When a vacancy–P defect pair (V_N–P_N) in wurtzite gallium nitride (charge state +1) is calculated with r²SCAN (remark: such values missed their lab check), the initial-state N 1s core-level binding-energy shift relative to the perfect crystal, averaged over 2 atoms 2.8 Å from the defect center is 0.36 eV, the initial-state ΔEB(N 1s), defective minus perfect crystal, for a single atom 3.5 Å from the defect centre (lower signed value of 2 site types there) is 0.62 eV, the initial-state N 1s core-level binding energy shift relative to the pristine crystal for an atom 3.5 Å from the defect center (higher value of 2 inequivalent site types at that distance) is 0.69 eV, the initial-state ΔEB(N 1s), defective minus perfect crystal, for a single atom 4.2 Å from the defect centre (lower signed value of 2 site types there) is 0.39 eV, the average initial-state N 1s core-level shift (CLS, binding-energy scale) from pristine bulk for 2 atoms in the shell 4.2 Å from the defect center, higher in value of the shell's 2 environments is 0.59 eV and the initial-state shift in N 1s core-electron binding energy (ΔCEBE) from its perfect-crystal value, for a single atom 4.7 Å from the defect center is 0.48 eV.

We ran r²SCAN on a S–O defect pair (S_N–O_N) in wurtzite aluminum nitride (P63mc) (charge state 0) (remark: such values missed their lab check) and found that its initial-state shift in N 1s core-electron binding energy (ΔCEBE) from its perfect-crystal value, for a single atom 5.0 Å from the defect center is 0.28 eV.

We ran r²SCAN on a vacancy–Mg defect pair (V_N–Mg_Si) in beta-silicon nitride (charge state -1, at the N site with 3 Si neighbors at 1.73 Å) (remark: such values missed their lab check) and found that its initial-state shift in N 1s core-electron binding energy (ΔCEBE) from its perfect-crystal value, for a single atom 2.3 Å from the defect center is -1.89 eV, its initial-state N 1s core-level binding-energy shift relative to the perfect crystal, averaged over 2 atoms 2.4 Å from the defect center is -2.14 eV, its initial-state shift in N 1s core-electron binding energy (ΔCEBE) from its perfect-crystal value, for a single atom 2.6 Å from the defect center is 0.03 eV, its initial-state N 1s core-level binding-energy shift relative to the perfect crystal, averaged over 2 atoms 3.0 Å from the defect center is -0.29 eV, its initial-state N 1s core-level binding-energy shift relative to the perfect crystal, averaged over 2 atoms 3.1 Å from the defect center is -0.19 eV and its initial-state N 1s core-level binding-energy shift relative to the perfect crystal, averaged over 2 atoms 3.4 Å from the defect center is -0.15 eV.

When N-site O in BN (boron nitride) (F-43m) (charge state -1) is calculated with r²SCAN (remark: such values missed their lab check), the initial-state shift in N 1s core-electron binding energy (ΔCEBE) from its perfect-crystal value, for a single atom 5.4 Å from the defect center is -2.58 eV.